Computed values

RPBE//rev-vdW-DF2 run on adsorbed AlH₂I on Al/Ir-terminated IrAl(110) (remark: the same calculation in rev-vdW-DF2 missed its lab check on binding energies; a bond is so stretched that an adsorbate may be little more than its pieces) finished: harmonic free energy of adsorption at 10 Pa (200 °C) = -1.81 eV, harmonic free energy of adsorption at 10 Pa (300 °C) = -1.55 eV, harmonic free energy of adsorption at 10 Pa (400 °C) = -1.30 eV
optB88-vdW//rev-vdW-DF2 run on adsorbed H₂O on Co/Si-terminated CoSi₂(110) (remark: the same calculation in rev-vdW-DF2 missed its lab check on binding energies) finished: harmonic free energy of adsorption at 10 Pa (200 °C) = 0.52 eV, harmonic free energy of adsorption at 10 Pa (300 °C) = 0.73 eV, harmonic free energy of adsorption at 10 Pa (400 °C) = 0.93 eV
optB88-vdW//rev-vdW-DF2 run on AlH(CH3)Cl adsorbed on Al/Ni-terminated NiAl(110) (remark: the same calculation in rev-vdW-DF2 missed its lab check on binding energies) finished: harmonic free energy of adsorption at 10 Pa (200 °C) = -0.55 eV, harmonic free energy of adsorption at 10 Pa (300 °C) = -0.29 eV, harmonic free energy of adsorption at 10 Pa (400 °C) = -0.03 eV
r2SCAN+rVV10//rev-vdW-DF2 run on Al(CH3)3 adsorbed on Ru(10-15) (remark: the same calculation in rev-vdW-DF2 missed its lab check on binding energies; some starts fell apart, so it may be short-lived) finished: harmonic free energy of adsorption at 10 Pa (200 °C) = -1.74 eV, harmonic free energy of adsorption at 10 Pa (300 °C) = -1.47 eV, harmonic free energy of adsorption at 10 Pa (400 °C) = -1.21 eV
rev-vdW-DF2 run on SiHCl₃ on Si-terminated MnP-type RhSi(011), axes b < a < c (remark: this method missed its lab check on binding energies) finished: harmonic free energy of adsorption at 10 Pa (200 °C) = 0.68 eV, harmonic free energy of adsorption at 10 Pa (300 °C) = 0.92 eV, harmonic free energy of adsorption at 10 Pa (400 °C) = 1.15 eV
optB88-vdW//rev-vdW-DF2 run on adsorbed Al(C₂H₅)₂Cl on Al/Co-terminated CoAl(110) (remark: the same calculation in rev-vdW-DF2 missed its lab check on binding energies) finished: harmonic free energy of adsorption at 10 Pa (200 °C) = -0.41 eV, harmonic free energy of adsorption at 10 Pa (300 °C) = -0.12 eV, harmonic free energy of adsorption at 10 Pa (400 °C) = 0.16 eV
RPBE//rev-vdW-DF2 run on AlI on Al-terminated θ-CuAl₂(001) (remark: the same calculation in rev-vdW-DF2 missed its lab check on binding energies) finished: harmonic free energy of adsorption at 10 Pa (200 °C) = -0.30 eV, harmonic free energy of adsorption at 10 Pa (300 °C) = -0.05 eV, harmonic free energy of adsorption at 10 Pa (400 °C) = 0.19 eV
r2SCAN+rVV10//rev-vdW-DF2 run on TiBr4 adsorbed on Si/Ti-terminated C54-TiSi2(131) (axes a < b < c) (remark: the same calculation in rev-vdW-DF2 missed its lab check on binding energies; some starts fell apart, so it may be short-lived) finished: harmonic free energy of adsorption at 10 Pa (200 °C) = -2.40 eV, harmonic free energy of adsorption at 10 Pa (300 °C) = -2.13 eV, harmonic free energy of adsorption at 10 Pa (400 °C) = -1.86 eV
optB88-vdW//rev-vdW-DF2 run on HF/NiSi(010) (Ni/Si-terminated, axis convention b < a < c) (remark: the same calculation in rev-vdW-DF2 missed its lab check on binding energies) finished: harmonic free energy of adsorption at 10 Pa (200 °C) = 0.70 eV, harmonic free energy of adsorption at 10 Pa (300 °C) = 0.88 eV, harmonic free energy of adsorption at 10 Pa (400 °C) = 1.06 eV
RPBE//rev-vdW-DF2 run on N₂H₄/Ir(111) (remark: the same calculation in rev-vdW-DF2 missed its lab check on binding energies) finished: harmonic free energy of adsorption at 10 Pa (200 °C) = 0.57 eV, harmonic free energy of adsorption at 10 Pa (300 °C) = 0.83 eV, harmonic free energy of adsorption at 10 Pa (400 °C) = 1.09 eV
rev-vdW-DF2 run on cyclo[CH(SiCl₃)CHCHCHCH] on the Ni termination of δ-Ni₂Si(100) (cell axes b < a < c) (remark: this method missed its lab check on binding energies) finished: harmonic free energy of adsorption at 10 Pa (200 °C) = -0.73 eV, harmonic free energy of adsorption at 10 Pa (300 °C) = -0.43 eV, harmonic free energy of adsorption at 10 Pa (400 °C) = -0.13 eV
rev-vdW-DF2 run on surface-bound SiH₂F₂ on IrSi (011) in the b < a < c axis setting, Si-terminated (remark: this method missed its lab check on binding energies; some starts fell apart, so it may be short-lived) finished: harmonic free energy of adsorption at 10 Pa (200 °C) = 0.81 eV, harmonic free energy of adsorption at 10 Pa (300 °C) = 1.03 eV, harmonic free energy of adsorption at 10 Pa (400 °C) = 1.24 eV
optB88-vdW//rev-vdW-DF2 run on MoF₄ on the Si-terminated (110) surface of Mo₃Si (remark: the same calculation in rev-vdW-DF2 missed its lab check on binding energies; a bond is so stretched that an adsorbate may be little more than its pieces) finished: harmonic free energy of adsorption at 10 Pa (200 °C) = -1.85 eV, harmonic free energy of adsorption at 10 Pa (300 °C) = -1.55 eV, harmonic free energy of adsorption at 10 Pa (400 °C) = -1.25 eV
rev-vdW-DF2 run on adsorbed Ti(C₆H₆)₂ on N/Ti-terminated TiN(100) (remark: this method missed its lab check on binding energies) finished: harmonic free energy of adsorption at 10 Pa (200 °C) = 0.35 eV, harmonic free energy of adsorption at 10 Pa (300 °C) = 0.61 eV, harmonic free energy of adsorption at 10 Pa (400 °C) = 0.87 eV
rev-vdW-DF2 run on PhEt adsorbed on Mo(110), PhEt: ethylbenzene (remark: this method missed its lab check on binding energies) finished: harmonic free energy of adsorption at 10 Pa (200 °C) = -1.34 eV, harmonic free energy of adsorption at 10 Pa (300 °C) = -1.05 eV, harmonic free energy of adsorption at 10 Pa (400 °C) = -0.77 eV
rev-vdW-DF2 run on PH₃* on the Mo/N-terminated β-Mo₂N(001) surface (remark: this method missed its lab check on binding energies) finished: harmonic free energy of adsorption at 10 Pa (200 °C) = -0.14 eV, harmonic free energy of adsorption at 10 Pa (300 °C) = 0.08 eV, harmonic free energy of adsorption at 10 Pa (400 °C) = 0.30 eV
rev-vdW-DF2 run on adsorbed MoCl₅ on Si-terminated tetragonal MoSi₂(112) (remark: this method missed its lab check on binding energies; some starts fell apart, so it may be short-lived) finished: harmonic free energy of adsorption at 10 Pa (200 °C) = -2.03 eV, harmonic free energy of adsorption at 10 Pa (300 °C) = -1.74 eV, harmonic free energy of adsorption at 10 Pa (400 °C) = -1.45 eV
r2SCAN+rVV10//rev-vdW-DF2 run on AlCp adsorbed on Al/Sc-terminated Al3Sc(111) (remark: the same calculation in rev-vdW-DF2 missed its lab check on binding energies) finished: harmonic free energy of adsorption at 10 Pa (200 °C) = -0.91 eV, harmonic free energy of adsorption at 10 Pa (300 °C) = -0.67 eV, harmonic free energy of adsorption at 10 Pa (400 °C) = -0.44 eV
rev-vdW-DF2 run on adsorbed AlH(CH₃)F on Al/Rh-terminated RhAl(110) (remark: this method missed its lab check on binding energies) finished: harmonic free energy of adsorption at 10 Pa (200 °C) = -1.38 eV, harmonic free energy of adsorption at 10 Pa (300 °C) = -1.11 eV, harmonic free energy of adsorption at 10 Pa (400 °C) = -0.85 eV
rev-vdW-DF2 run on atomic I adsorbed on Rh(111) (remark: this method missed its lab check on binding energies) finished: harmonic free energy of adsorption at 10 Pa (200 °C) = -2.38 eV, harmonic free energy of adsorption at 10 Pa (300 °C) = -2.17 eV, harmonic free energy of adsorption at 10 Pa (400 °C) = -1.96 eV
rev-vdW-DF2 run on CH₂C(OH)CHCO/Pt(111) (remark: this method missed its lab check on binding energies) finished: harmonic free energy of adsorption at 10 Pa (200 °C) = -1.40 eV, harmonic free energy of adsorption at 10 Pa (300 °C) = -1.09 eV, harmonic free energy of adsorption at 10 Pa (400 °C) = -0.78 eV
rev-vdW-DF2 run on Si₃H₈ on the Si-terminated (101̄2) surface of NbSi₂ (remark: this method missed its lab check on binding energies; some starts fell apart, so it may be short-lived) finished: harmonic free energy of adsorption at 10 Pa (200 °C) = -0.13 eV, harmonic free energy of adsorption at 10 Pa (300 °C) = 0.18 eV, harmonic free energy of adsorption at 10 Pa (400 °C) = 0.49 eV
rev-vdW-DF2 run on CuF/Cu(111) (remark: this method missed its lab check on binding energies) finished: harmonic free energy of adsorption at 10 Pa (200 °C) = -1.24 eV, harmonic free energy of adsorption at 10 Pa (300 °C) = -1.01 eV, harmonic free energy of adsorption at 10 Pa (400 °C) = -0.78 eV
rev-vdW-DF2 run on CH₃CHO on Ru/Si-terminated RuSi(110) (CsCl prototype) (remark: this method missed its lab check on binding energies) finished: harmonic free energy of adsorption at 10 Pa (200 °C) = 0.62 eV, harmonic free energy of adsorption at 10 Pa (300 °C) = 0.90 eV, harmonic free energy of adsorption at 10 Pa (400 °C) = 1.17 eV